## orthorhombic Y3AlC3 in Pmma, No. 51
r2SCAN+rVV10 results
magnetic moment per atom: 0.00 μ_B/atom